Simulation summary

| compound | case | functional | remark | quadrupole coupling C_Q of ⁷¹Ga [MHz] |
|---|---|---|---|---|
| amorphous InGaZnO4 (cooled at 270 K/ps) | Ga atom (bonded to 4 O; 2.47 Å from the defect) at interstitial H (charge -1; as a hydroxyl; nearest metals Ga at 2.5 Å, Ga at 2.6 Å, Zn at 2.6 Å, In at 2.7 Å and Ga at 2.8 Å) | HSE06 on r2SCAN geometries | such values missed their lab check; a learned potential made the glass; it may ionize in a larger cell; metals trap two of the electrons, and in HSE06 such forms are almost never as stable as charge +1; includes a lasting rearrangement of the glass | -13.3 |